Simulation summary

| formula | space group | system | method | result |
|---|---|---|---|---|
| AgAl2F7 | Imma | (010) surface | DFT-r2SCAN | adsorption energy of CO calculated with this run's functional -0.81 eV; intramolecular bond distance in adsorbed CO 1.135 angstrom |
| Li3LuCl6 | C2 | (001) surface | DFT-r2SCAN | adsorption energy of CO calculated with this run's functional -0.32 eV |
| MgInF5(010) | C2/c | - | DFT-r2SCAN | adsorption energy of CO calculated with this run's functional -0.35 eV |
| beta-barium pentafluoroaluminate(010) | - | - | DFT-r2SCAN | adsorption energy of CO calculated with this run's functional -0.24 eV; intramolecular bond distance in adsorbed CO 1.123 angstrom |
| AgCr2F7(10-1) | P-1 | - | DFT-r2SCAN | adsorption energy of CO calculated with this run's functional -1.16 eV; intramolecular bond distance in adsorbed CO 1.124 angstrom |